Simulation summary

interstitial oxygen in amorphous Ga$_2$O$_3$, where at net charge 0 the defect is a peroxide dumbbell, its two O ends bound to Ga at 1.88/2.08 Å and 1.88/2.01 Å respectively / HSE06 (relaxed in HSE06) (remark: a learned potential made the glass; not checked against measurements, and a related check on crystals missed; one site in one model; a lower form of another sort isn't counted) / transition level below conduction band (0/-1) 1.50 eV / transition level below conduction band (-1/-2) 2.35 eV / transition level above valence band (0/-1) 2.20 eV / transition level above valence band (-1/-2) 1.35 eV
(Sc, Cl) co-doped anatase TiO$_2$ (1 Sc_Ti + 1 Cl_O in 8 f.u.), lowest in energy of the configurations sampled, Cm structure relaxed to zero stress, undistorted anatase axes a ≤ b / DFT (LDA) (remark: the same calculation in PBEsol on the r2SCAN+rVV10 structure missed its lab check; functionals give different space groups) / optical permittivity along a 6.46 / optical permittivity along b 6.32 / optical permittivity along c 6.08
one V atom on suspended graphene with a V2 defect whose 4 dangling-bond atoms are exchanged alternately for N and O, relaxed adsorbed position, 70 atoms per periodic cell of the sheet / r2SCAN+rVV10 / work function (on the atom's side) 3.76 eV
HfO$_2$ (#29), Al substitutional on Hf complexed with a N substitutional on O, ground-state structure at each charge state q / hybrid DFT (HSE06) (remark: not checked against measurements) / relaxation volume (charge +3, Fermi level at the valence band top) 2.7 Å³ / relaxation volume (charge +3, Fermi level at the conduction band bottom) 6.9 Å³
amorphous In-Ga-O with In:Ga = 2:1, In atom (bonded to 5 O at 2.05 to 2.13 Å), sample 2, generated by quenching, no defect introduced / r2SCAN with semicore states (remark: such values missed their lab check, which had only other elements; a learned potential made the glass) / quadrupole coupling C_Q of ¹¹⁵In 274 MHz
atomic N adsorbed on 4H-SiC(0001), with one OH on each top Si atom, 1.02 adsorbates per nm² / r2SCAN+rVV10 (remark: an idealized termination; at best metastable, as a reacted form is lower in r2SCAN+rVV10) / net Bader charge on the adsorbate 0.00 e / vacuum level shift on adsorption 0.02 eV / magnitude of the adsorbate's Hirshfeld spin moment 2.93 μB
β-Si3N4 (P63/m), Pt on Si's site, charge +1, spin 1/2, about Cs symmetry, nucleus: N with 3 Si at 1.71 to 1.73 Å, 4.39 Å from the atom with the most spin / r2SCAN on HSE06 geometries / quadrupole coupling eQVzz/h of ¹⁴N -1.96 MHz / net spin on the atom (in its Voronoi cell) 0.030 electrons
splitting of RuCl(CO)$_3$* into co-products RuCl(CO)$_2$* and CO* on the (0001) face of ruthenium / harmonic transition-state theory on optB88-vdW//rev-vdW-DF2 (remark: the same calculation in rev-vdW-DF2 missed its lab check on barriers; an earlier saddle may be higher) / log10 of the forward rate constant in s⁻¹ (200 °C) 8.7 / log10 of the forward rate constant in s⁻¹ (300 °C) 9.7 / log10 of the forward rate constant in s⁻¹ (400 °C) 10.4 / log10 of the backward rate constant in s⁻¹ (300 °C, per site at unit coverages) 10.0
SiOCH model surface of methylated a-SiO$_2$ (2.8 Si-CH$_3$/nm², 1.4 OH/nm²), reaction AlH3(NMe3) → AlH3* + NMe3 (AlH3(NMe3) = trihydrido(trimethylamine)aluminium), supercell area 1.45 nm², p$_{gas}$ = 10 Pa / transition-state theory on rev-vdW-DF2//r2SCAN+rVV10 (remark: this method missed its lab check on sticking probabilities; one patch of a glass that a learned potential made; the saddle may be that of another motion; the slab may have a lower form; with estimated vibrations) / log10 of the net rate per site in s⁻¹, ignoring competing reactions (150 °C) -2.5 / log10 of the net rate per site in s⁻¹, ignoring competing reactions (250 °C) -2.1 / log10 of the net rate per site in s⁻¹, ignoring competing reactions (350 °C) -1.9 / log10 of the net rate per site in s⁻¹, ignoring competing reactions (450 °C) -1.7
ZnO (#186), IDB* configuration of the (11$\bar{2}$0) inversion domain boundary, repeat distance 29 Å / DFT (r2SCAN) (remark: not checked against measurements; a shift away from the gap comes only from the repetition) / computed band gap narrowing 0.005 eV / valence band edge relative to the perfect crystal's 0.019 eV / conduction band edge relative to the perfect crystal's 0.014 eV
symmetric tilt grain boundary in hcp Zr with tilt axis [1$\bar{2}$10] and grain boundary plane (20$\bar{2}$3) / r2SCAN + Landauer transport (remark: this method missed its lab check) / specific resistance 2.50 fΩ m² / mean electron reflection probability 56.9 % / Landauer conductance per area 0.2278 ×10¹⁵ S/m²
surface reaction CH$_2$N_ads → CH$_2$_ads + N_ads on IrAl(110), Al/Ir termination / rev-vdW-DF2 (remark: this method missed its lab check) / activation barrier from the adsorbed reactant 2.08 eV
gas-phase reaction Mo(CO)5(PH3) → Mo(CO)4(PH3) + CO / PBE0-D3(BJ) (remark: this method missed its lab check) / bond dissociation enthalpy at 298 K 173.0 kJ/mol / reaction entropy at 298 K and 1 bar 137 J/(mol K)
gaseous FeCl⁻, quintet, anion of: iron monochloride / ωB97X-D3(BJ) / Hirshfeld charge on the Fe atom -0.52 e / Hirshfeld charge on the Cl atom -0.48 e / Hirshfeld spin population on the Fe atom 3.90 / Hirshfeld spin population on the Cl atom 0.10
gas-phase reaction V(NtBu)F3 → V(NtBu)F2 + F / a collision-limit estimate on r2SCAN-D4//PBE0-D3(BJ) (remark: not checked against measurements) / log10 of an upper bound on the high-pressure rate constant in s⁻¹ (200 °C) -39.7 / log10 of an upper bound on the high-pressure rate constant in s⁻¹ (300 °C) -29.6 / log10 of an upper bound on the high-pressure rate constant in s⁻¹ (400 °C) -22.5
aqueous conversion of [Mg(H2O)6]²⁺ (octahedral, singlet) to [Mg(H2O)5]²⁺ (trigonal bipyramidal, singlet), water in the balanced reaction taken as liquid / PBE0-D3(BJ)/SMD//B3LYP-D4 with no outer waters (remark: not checked against measurements) / standard Gibbs energy change at 25 °C 16.6 kJ/mol
gas-phase reaction Al(iPr-amd)(CH3)2 → Al(CH3)3 + CH3CH(CH3)NCNCH(CH3)CH3, iPr-amd: N,N'-diisopropylacetamidinate / r2SCAN+rVV10//PBE0-D3(BJ) (remark: the same calculation in ωB97M-V missed its lab check on main-group barriers; the saddle lies below the separated products; a bond opens before this saddle, over an unknown barrier) / activation enthalpy at 298 K (one step) 230.5 kJ/mol
amorphous In-Zn-O with In:Zn = 1:5, H atom (neighbours Zn at 1.69 Å (which has 3 O), Zn at 1.76 Å (4 O); nearest O at 2.41 and 2.55 Å) at an O vacancy holding one H (charge 0; as H on metal; the missing O was bonded to 1 In and 2 Zn; nearest metals In at 1.7 Å, Zn at 2.2 Å, Zn at 2.5 Å, Zn at 2.6 Å and Zn at 3.1 Å) / LAK on r2SCAN geometries (remark: not checked against measurements; a learned potential made the glass; this form is never the stable one in HSE06) / isotropic ¹H hyperfine coupling 59.5 MHz / principal ¹H hyperfine value (smallest in size) 58.0 MHz / principal ¹H hyperfine value (middle in size) 58.4 MHz / principal ¹H hyperfine value (largest in size) 62.2 MHz
the gas-phase dissociative ionization e⁻ + SnCl2(thf) → SnCl(thf) + Cl⁺ + 2 e⁻, thf: tetrahydrofuran / r2SCAN-D4//ωB97X-D3(BJ) (remark: not checked against measurements) / thermochemical threshold energy at 0 K 17.19 eV
amorphous InGaZnO_x (In/Ga/Zn molar ratio 1/1/2), In atom (with a share of the trapped electrons; neighbours O at 2.19, 2.19, 2.19 and 2.37 Å; nearest metal In at 2.86 Å; 2.92 Å from the defect) at an O vacancy holding one H (charge -1; as H on metal; the missing O was bonded to 1 In and 2 Zn; nearest metals Zn at 1.9 Å, Zn at 2.3 Å, Zn at 2.9 Å, In at 2.9 Å and Zn at 3.3 Å) / DFT (r2SCAN) (remark: such values missed their lab check, which had only other elements; a learned potential made the glass; it may ionize in a larger cell; metals trap two of the electrons, and in HSE06 such forms are almost never as stable as charge +1; includes a lasting rearrangement of the glass) / quadrupole coupling C_Q of ¹¹⁵In 320 MHz / field-gradient asymmetry η 0.34
isolated neutral N–Se atom pair, zero of energy at infinitely separated atoms, lowest electronic state obtained / scalar-relativistic r2SCAN (remark: not checked against measurements) / interaction energy (0.125 Å apart) 11203.9 eV / interaction energy (0.15 Å apart) 8062.1 eV / interaction energy (0.2 Å apart) 4611.6 eV / interaction energy (0.25 Å apart) 2937.6 eV / interaction energy (0.3 Å apart) 1999.2 eV / interaction energy (0.35 Å apart) 1368.0 eV
isolated neutral Cl–Ca atom pair, lowest-energy electronic solution found, head-on encounter, energy as E$_{CM}$ / scalar-relativistic ωB97M-V (remark: not checked against measurements) / distance of closest approach (at 1000 eV) 0.4585 Å / distance of closest approach (at 3000 eV) 0.2974 Å
wurtzite GaN (P63mc), interstitial Mo, net spin 3 μB at charge +3 and 2 μB at charge +2 / DD-r2SCAN (remark: such values missed their lab check) / vertical emission energy if radiative (electron capture at charge +3) 1.13 eV / vertical photoionization energy (electron release from charge +2) 2.62 eV / vertical emission energy if radiative (hole capture at charge +2) 1.07 eV / vertical photoionization energy (hole release from charge +3) 2.56 eV
Be-doped rock-salt MgO (1 Be replacing Mg in 16 formula units), (111) film at +1% biaxial strain, space group Cm, pseudocubic axes a ≤ b ≤ c / r2SCAN+rVV10 (remark: this method missed its lab check; r2SCAN+rVV10 missed a lab check of how strain shifts anatase's soft mode) / soft-mode frequency along a 380 cm-1 / soft-mode frequency along b 380 cm-1 / soft-mode frequency along c 380 cm-1 / soft-mode share of the ionic permittivity along a 0.14 / soft-mode share of the ionic permittivity along b 0.13 / soft-mode share of the ionic permittivity along c 0.13